Computed values

Q: What does ωB97X-D3(BJ) give for gaseous TeHCl (name: chlorohydridotellurium)?
A: The Te–H distance is 1.652 Å, the Te–Cl distance is 2.324 Å and the Cl-Te-H bond angle is 94 deg.

Task: estimate the ωB97X-D3(BJ) result for gaseous TeHMe (name: hydrido(methyl)tellurium).
Answer: distance from central Te to ligand H 1.651 Å, Te–C distance 2.132 Å and C-Te-H bond angle 94 deg

Q: What does ωB97X-D3(BJ) give for gaseous TeH(OEt)⁻ (doublet, anion of: ethoxohydridotellurium)?
A: The distance from central Te to ligand H is 1.656 Å, the Te–O distance is 2.399 Å and the H-Te-O bond angle is 80 deg.

Q: What does ωB97X-D3(BJ) give for gaseous TeH(SiMe3)⁻ (doublet, anion of: hydrido(trimethylsilyl)tellurium) (remark: the ion is at best metastable)?
A: The distance from central Te to ligand H is 2.317 Å, the Te–Si distance is 2.422 Å and the H-Te-Si bond angle is 75 deg.

Q: What does PBE0-D3(BJ) give for gaseous TeH(CF3)?
A: The interatomic distance between the central tellurium atom and the hydrogen atom of the ligand is 1.657 Å, the interatomic distance between the central tellurium atom and the carbon atom of the ligand is 2.173 Å, the IAO atomic charge at the Te center is 0.17 e and the net atomic charge of the central tellurium atom by Bader partitioning is 0.52 e.

Task: estimate the ωB97X-D3(BJ) result for gaseous TeH(NCO) (name: hydrido(isocyanato)tellurium).
Answer: Te–H distance 1.649 Å, Te–N distance 2.008 Å and H-Te-N bond angle 91 deg

Task: estimate the PBE0-D3(BJ) result for gaseous TeH(OMe).
Answer: interatomic distance between the central tellurium atom and the hydrogen atom of the ligand 1.669 Å, interatomic distance between the central tellurium atom and the oxygen atom of the ligand 1.957 Å, IAO atomic charge at the Te center 0.45 e and net atomic charge of the central tellurium atom by Bader partitioning 0.79 e